Calculations on Ba3PtAu8 in R-3m with HSE06 yield a density of states within about 0.4 eV of the Fermi level of 0.382 states/eV per atom. Calculations on tetragonal Nb<sub>2</sub>Co<sub>2</sub>In in P4/mbm with vdW-DF-C09 yield a density of states within about 0.4 eV of the Fermi level of 0.718 states/eV per atom. With r2SCAN, we obtain for tetragonal MoWIrCo in P4/mmm (1 + 1 superlattice) a density of 15.83 g/cm³, a mean distance to the nearest neighbour of 2.692 Å, a lattice constant a of 3.807 Å, a lattice constant c of 7.684 Å, a mean distance from Mo to its 12 nearest neighbours of 2.704 Å and a mean distance from W to its 12 nearest neighbours of 2.696 Å. Calculations on MnRhZn2 in P4/mmm with HSEsol yield a density of states within about 0.4 eV of the Fermi level of 0.340 states/eV per atom, a spin polarisation near the Fermi level of -31.25 % and a largest spin moment on one atom of 4.220 μB. Calculations on orthorhombic AgBi in Pmma with PBEsol yield a volume of 23.9 Å³ per atom. Calculations on tetragonal RuNi in P4/nmm with RPA@PBEsol (remark: doubtful: it includes the strain energy of another functional's geometry) yield an energy of formation of 0.11 eV per atom. With PBEsol, we obtain for orthorhombic LaYIr<sub>2</sub>As<sub>2</sub> in Imm2 (1 + 1 superlattice) a density of states within about 0.4 eV of the Fermi level of 0.557 states/eV per atom. With HSE06, we obtain for MgAsP in I212121 (1 + 1 superlattice) an energy of formation of -0.42 eV per atom. Calculations on orthorhombic NbNiPt in Pmmm (1 + 1 superlattice) with BLYP yield a volume of 15.4 Å³ per atom. With r2SCAN+rVV10, we obtain for orthorhombic Zr<sub>2</sub>InAl in Cmmm (remark: doubtful: it includes the strain energy of another functional's geometry) an energy of formation of -0.45 eV per atom. Calculations on cubic SbRh<sub>3</sub> in Pm-3m with r2SCAN (remark: doubtful: the average over energy may be far from the value at the Fermi level itself, and can even change the other way) yield a density of states within about 0.4 eV of the Fermi level of 0.645 states/eV per atom. Calculations on AgCuAuI4 in I-4 with GFN1-xTB (tight binding) yield a volume of 33.4 Å³ per atom.